r²SCAN gives an O atom (bonded to 1 In, 1 Ga and 2 Zn; 3.37 Å from the defect) at an O vacancy (charge +2; the missing O was bonded to 1 In, 1 Ga and 1 Zn; nearest metals In at 2.1 Å, Zn at 2.2 Å, Ga at 2.4 Å, Zn at 2.9 Å and Zn at 3.0 Å) in amorphous-phase InGaZnO4 (remark: not checked against measurements; a learned potential made the glass; without the cell's charged background, about 0.2 eV higher per unit of positive charge; with the core hole its sign may differ) an initial-state O 1s binding-energy shift (relative to its element's mean in the defect-free film) of 0.55 eV and an initial-state O 1s binding-energy shift (relative to the same atom without the defect) of -0.02 eV.